{"formula": "Nb₄AsP₃", "sg": "C2, #5", "case": "neutral As-on-Nb antisite defect (site 2 of 3), 32-atom cell", "xc": "PBE", "average nearest-neighbor outward relaxation at the defect site [angstrom]": 0.059, "maximum atomic displacement in the host lattice [angstrom]": 0.117}
{"formula": "TiIrO4", "sg": "Cmmm", "case": "(100) surface, 12.7 Å film", "xc": "rev-vdW-DF2", "WF [eV]": 6.04}
{"formula": "orthorhombic tridymite (SiO₂)", "sg": "C222₁, #20", "case": "(1 1 0) face, 13.1 Å film", "xc": "MACE-MPA-0 (machine-learned potential)", "surface energy γ [J/m2]": 1.70, "measured": "SiO2 (amorphous, fused silica): mean surface energy 0.3 J/m² (approximate, solid-vapour)"}
{"formula": "NaH₆Al₃Se₂O₁₄", "sg": "R-3m, #166", "case": "neutral H vacancy defect, 26-atom cell", "xc": "HSE06@PBE", "computed maximum gap around the Fermi energy [eV]": 2.674, "computed HOMO-LUMO gap [eV]": 2.623, "net spin magnetic moment per cell [μB]": 1, "largest single-site spin moment (m_max) [μB]": 0.432}
{"formula": "PtCuSn₂(0 1 0)", "sg": "Pnnm, #58", "case": "7.0 Å film", "xc": "LDA", "remark": "doubtful: it includes the strain energy of another functional's geometry", "surface energy γ [J/m2]": 1.14}
{"formula": "Hg₂Zn₄Se₃Te₃", "sg": "P3m1, #156", "case": "substitutional I impurity at the Te site (site 2 of 3), 1 in 9", "xc": "PBE+D3", "remark": "doubtful: it includes the strain energy of another functional's geometry", "substitutional energy [eV]": 0.39}
{"formula": "NaCl-type SrO", "xc": "PBE", "hole eff. mass (directional harmonic avg.) [m_e]": 0.862, "highest Γ-point phonon frequency of the simulation cell [1/cm]": 306.4}
{"formula": "α-PbO", "sg": "P4/nmm", "case": "sheet, 2 layers", "xc": "LDA", "remark": "doubtful", "hole eff. mass (directional harmonic avg.) [m_e]": 5.374}
{"formula": "NiCu₅", "sg": "P2/m, #10", "xc": "PBE", "computed band gap [eV]": 0.00}
{"formula": "YLuSe₂F₂(11-20)", "sg": "R-3m, #166", "case": "8.1 Å film", "xc": "PBEsol", "ionization energy [eV]": 5.31}
{"formula": "In₃PSbAs", "sg": "Pmm2, #25", "xc": "r²SCAN", "ΔH_mix relative to In₃PAs₂ (Pmm2) and In₃PSb₂ (Pmm2) [meV atom⁻¹]": 3.856}
{"formula": "NiFe", "sg": "Cccm", "case": "(001) surface, 8.7 Å film", "xc": "PBE", "WF [eV]": 4.27}
{"formula": "SrCaTe₂(1 1 0)", "sg": "P4/mmm, #123", "case": "12.9 Å film", "xc": "PBEsol", "surface energy γ [J/m2]": 0.33}
{"formula": "wurtzite HgS", "sg": "P63mc", "xc": "PBEsol", "lattice parameter a [angstrom]": 4.163, "lattice parameter c [angstrom]": 6.786, "crystal density [g/cm³]": 7.585, "mean distance to the closest neighbouring atom [angstrom]": 2.545, "average bond length from Hg to its 4 closest atoms [angstrom]": 2.548, "measured": "HgS (phase not stated): density 8.124 g/cm³ (specific gravity relative to water)"}
{"formula": "In3GaO6", "sg": "R32", "xc": "PBE", "remark": "doubtful: it includes the strain energy of another functional's geometry", "E_form [eV/atom]": -1.58}
{"formula": "wurtzite InN", "sg": "P63mc", "case": "(11-20) surface, 9.0 Å film", "xc": "PBEsol+D3", "surface energy γ [J/m2]": 1.64}